compound; space group; theory; remark; Bi6S2Se2Te5–In6S2Se2Te5 mixing energy (C2/m endmembers as reference) [meV/atom]
monoclinic BiIn5S2Se2Te5; Cm; optB86b-vdW; doubtful: it includes the strain energy of another functional's geometry; 1.491